| Formula | Method | Remark | Result |
|---|---|---|---|
| Al0.5625Ga0.4375N/In0.125Al0.875N on AlN(0001) | HSE06+SOC | this method failed a lab check: barrier for holes | valence band offset ΔE<sub>v</sub> (positive if lower in In<sub>0.125</sub>Al<sub>0.875</sub>N) 0.0333 eV |
| junction between Sr<sub>0.5</sub>Pb<sub>0.5</sub>GeO<sub>3</sub> and NaTa<sub>0.5</sub>Nb<sub>0.5</sub>O<sub>3</sub> on a (001) Sr<sub>0.5</sub>Pb<sub>0.5</sub>GeO<sub>3</sub> substrate | a dielectric-dependent hybrid+SOC | - | valence band offset ΔE<sub>v</sub> (positive if lower in NaTa<sub>0.5</sub>Nb<sub>0.5</sub>O<sub>3</sub>) 1.20 eV; calculated E<sub>g</sub>(Sr<sub>0.5</sub>Pb<sub>0.5</sub>GeO<sub>3</sub>) 1.28 eV; calculated E<sub>g</sub>(NaTa<sub>0.5</sub>Nb<sub>0.5</sub>O<sub>3</sub>) 3.96 eV |
| junction between SrHfO<sub>3</sub> and SrZr<sub>0.75</sub>Sn<sub>0.25</sub>O<sub>3</sub> on a (001) KTa<sub>0.75</sub>Sb<sub>0.25</sub>O<sub>3</sub> substrate | a dielectric-dependent hybrid+SOC | - | valence band offset ΔE<sub>v</sub> (positive if lower in SrZr<sub>0.75</sub>Sn<sub>0.25</sub>O<sub>3</sub>) 0.106 eV; calculated E<sub>g</sub>(SrHfO<sub>3</sub>) 6.30 eV; calculated E<sub>g</sub>(SrZr<sub>0.75</sub>Sn<sub>0.25</sub>O<sub>3</sub>) 6.42 eV |
| In0.1875Al0.8125N/GaN on AlN(0001) | HSE06+SOC | this method failed a lab check: barrier for holes | valence band offset ΔE<sub>v</sub> (positive if lower in GaN) -0.0981 eV |
| junction between β-(Al0.625Ga0.375)2O3 and β-(Al0.125Ga0.875)2O3 on a (010) β-(Al0.625Ga0.375)2O3 substrate | a dielectric-dependent hybrid+SOC | this method failed a lab check: barrier for holes | valence band offset ΔE<sub>v</sub> (positive if lower in β-(Al0.125Ga0.875)2O3) -0.116 eV |
| junction between KTaO<sub>3</sub> and Ca<sub>0.5</sub>Pb<sub>0.5</sub>SnO<sub>3</sub> on a (001) Ca<sub>0.5</sub>Pb<sub>0.5</sub>SnO<sub>3</sub> substrate | a dielectric-dependent hybrid+SOC | - | valence band offset ΔE<sub>v</sub> (positive if lower in Ca<sub>0.5</sub>Pb<sub>0.5</sub>SnO<sub>3</sub>) -0.719 eV; calculated E<sub>g</sub>(KTaO<sub>3</sub>) 3.73 eV; calculated E<sub>g</sub>(Ca<sub>0.5</sub>Pb<sub>0.5</sub>SnO<sub>3</sub>) 3.34 eV |
| Al0.8125Ga0.1875As/ZnS0.3125Se0.6875 on Ge(110) | HSE06+SOC | - | valence band offset ΔE<sub>v</sub> (positive if lower in ZnS<sub>0.3125</sub>Se<sub>0.6875</sub>) 0.732 eV; calculated E<sub>g</sub>(Al<sub>0.8125</sub>Ga<sub>0.1875</sub>As) 1.96 eV; calculated E<sub>g</sub>(ZnS<sub>0.3125</sub>Se<sub>0.6875</sub>) 2.38 eV |
| Ge/GaAs0.1875P0.4375Sb0.375 on Ge(110) | HSE06+SOC | - | valence band offset ΔE<sub>v</sub> (positive if lower in GaAs<sub>0.1875</sub>P<sub>0.4375</sub>Sb<sub>0.375</sub>) 0.231 eV; calculated E<sub>g</sub>(Ge) 0.716 eV; calculated E<sub>g</sub>(GaAs<sub>0.1875</sub>P<sub>0.4375</sub>Sb<sub>0.375</sub>) 1.21 eV |
| junction between Al<sub>0.1875</sub>Ga<sub>0.8125</sub>As<sub>0.625</sub>Sb<sub>0.375</sub> and Al<sub>0.125</sub>Ga<sub>0.875</sub>As<sub>0.5</sub>Sb<sub>0.5</sub> on a (001) InP substrate | HSE06+SOC | - | valence band offset ΔE<sub>v</sub> (positive if lower in Al<sub>0.125</sub>Ga<sub>0.875</sub>As<sub>0.5</sub>Sb<sub>0.5</sub>) -0.0452 eV; calculated E<sub>g</sub>(Al<sub>0.1875</sub>Ga<sub>0.8125</sub>As<sub>0.625</sub>Sb<sub>0.375</sub>) 0.893 eV |
| junction between MgZnO (Mg fraction 0.125) and Mg<sub>0.25</sub>Cd<sub>0.125</sub>Zn<sub>0.625</sub>O on a (10−10) GaN substrate | HSE06+SOC | this method failed a lab check: barrier for holes | valence band offset ΔE<sub>v</sub> (positive if lower in Mg<sub>0.25</sub>Cd<sub>0.125</sub>Zn<sub>0.625</sub>O) 0.118 eV |
| junction between β-Al1.5In0.25Ga0.25O3 and β-(Al0.25Ga0.75)2O3 on a (−201) β-(Al0.25Ga0.75)2O3 substrate | a dielectric-dependent hybrid+SOC | this method failed a lab check: barrier for holes | valence band offset ΔE<sub>v</sub> (positive if lower in β-(Al0.25Ga0.75)2O3) -0.112 eV |
| CaSnO3/BaTiO3 on SrTiO3(001) | a dielectric-dependent hybrid+SOC | - | valence band offset ΔE<sub>v</sub> (positive if lower in BaTiO<sub>3</sub>) -1.11 eV; calculated E<sub>g</sub>(CaSnO<sub>3</sub>) 5.19 eV; calculated E<sub>g</sub>(BaTiO<sub>3</sub>) 3.20 eV |